Calculated properties

| formula | space group | functional | mean atomic volume [Å^3/atom] |
|---|---|---|---|
| tetragonal CdLaOSb | P4/nmm | r2SCAN meta-GGA | 23.1 |